Simulation summary

Task: estimate the rev-vdW-DF2 result for the reaction Ru(cymene)(chd)* → Ru(cyclo[C(CH(CH3)2)CHCHC(CH2)CHCH])(chd)* + H* on Ru(0001) precovered with 5.7 CO per nm² (1.59 nm² cell, chd: 1,3-cyclohexadiene, cymene: p-cymene) (remark: this method missed its lab check on clean surfaces' barriers; any barrier to entering the layer is left out).
Answer: transition-state energy referenced to the vapor-phase reactant -1.62 eV